Within r²SCAN, Cu at the Σ3 (112)[1-10] CTB in BCC Mo (1.37 solute atoms per nm²) (remark: this method missed its lab check) is found to have a segregation energy at the most stable site, relative to the most stable site in bulk Mo (negative = bound) of -0.32 eV.